Computed values

When the (11-20)-plane 180° domain wall of wz-Al0.500Mg0.250Ti0.250N (the armchair inversion boundary, one random arrangement of 240 sites) is calculated with r2SCAN+rVV10 (remark: not checked against measurements), the wall energy is 215 mJ/m² and the mean barrier for the wall to move one step, held flat is 152 mJ/m².
When a 180° wall with an (010) wall plane in the polar o-phase (Pca2_1) of ZrO2 (with the tetragonal pattern kept and the polar layers shifted by half a cell, strained across the polar axis by 0% along a and -3% along b) is calculated with HSE06 on r2SCAN+rVV10 geometries (remark: not checked against measurements), the wall energy is 310.6 mJ/m² and the barrier for the whole wall to move one step (with oxygen staying in its cation tetrahedron) is 67.4 mJ/m².
When the 180° domain wall on (11-20) in wurtzite SiC (the armchair inversion boundary) is calculated with GGA-PBEsol (remark: not checked against measurements), the wall energy is 544.7 mJ/m², the barrier for the whole wall to move one step is 543.9 mJ/m² and the change in polarization across the wall is 381.6 μC/cm².
When the (31-40)-plane 180° domain wall of wz-GaN (an IDB* with a kink every 3½ cells, whose step moves those kinks, at -4% biaxial strain across the polar axis) is calculated with r2SCAN+rVV10 (remark: not checked against measurements), the wall energy is 476.5 mJ/m², the barrier for the whole wall to move one step is 219.1 mJ/m², the field that removes the barrier for the whole wall to move at 0 K is 35 MV/cm and the change in polarization across the wall is 304.4 μC/cm².
We ran HSE06 on r2SCAN+rVV10 geometries on a 180° wall with an (010) wall plane in the polar o-phase (Pca2_1) of Hf0.821Ce0.179O2 (with the tetragonal pattern reversed and the polar layers in register, which is locally Pbca, one random arrangement of 168 sites) (remark: not checked against measurements) and found that its wall energy is -4 mJ/m² and its mean barrier for the wall to move one step, held flat (with oxygen crossing the cation plane) is 351 mJ/m².
We ran LDA on r2SCAN+rVV10 geometries on the 180° domain wall on (11-20) in R3c LiNb0.136Ta0.864O3 (the Y wall, one random arrangement of 220 sites) (remark: not checked against measurements) and found that its wall energy is 70 mJ/m² and its mean barrier for the wall to move one step, held flat is 27 mJ/m².
We ran GGA-PBEsol on the (10-10)-plane 180° domain wall of wz-BeO (the zigzag inversion boundary IDB*, at -2% biaxial strain across the polar axis) (remark: not checked against measurements) and found that its wall energy is 244.1 mJ/m², its barrier for the whole wall to move one step is 558.6 mJ/m² and its change in polarization across the wall is 260.5 μC/cm².
When the 180° domain wall on (010) in polar orthorhombic (Pca21) HfO2 (with the tetragonal pattern reversed and the polar layers in register, which is locally Pbca, at -2% biaxial strain across the polar axis) is calculated with HSE06 on r2SCAN+rVV10 geometries (remark: not checked against measurements), the wall energy is -59.4 mJ/m² and the barrier for the whole wall to move one step (with oxygen staying in its cation tetrahedron) is 461.4 mJ/m².
We ran r2SCAN+rVV10 on the (21-30)-plane 180° domain wall of wz-InN (an IDB* with a kink every 2½ cells, whose step moves those kinks, at +2% biaxial strain across the polar axis) (remark: not checked against measurements; one structure has almost no gap) and found that its wall energy is 226.1 mJ/m² and its barrier for the whole wall to move one step is 105.2 mJ/m².
We ran LDA on r2SCAN+rVV10 geometries on the (21-30)-plane 180° domain wall of wz-ZnSe (an IDB* with a kink every 2½ cells, whose step moves those kinks, at -3% biaxial strain across the polar axis) (remark: not checked against measurements) and found that its wall energy is 222.2 mJ/m² and its barrier for the whole wall to move one step is 110.0 mJ/m².
When the (11-20)-plane 180° domain wall of wz-Al0.750Yb0.250N (the armchair inversion boundary, one random arrangement of 240 sites) is calculated with PBEsol on r2SCAN+rVV10 geometries (remark: not checked against measurements), the wall energy is 242 mJ/m² and the mean barrier for the wall to move one step, held flat is 174 mJ/m².
When the (10-10)-plane 180° domain wall of wz-AlN (the zigzag inversion boundary IDB*, at +4% biaxial strain across the polar axis) is calculated with LDA on r2SCAN+rVV10 geometries (remark: not checked against measurements), the wall energy is 210.8 mJ/m² and the barrier for the whole wall to move one step is 313.6 mJ/m².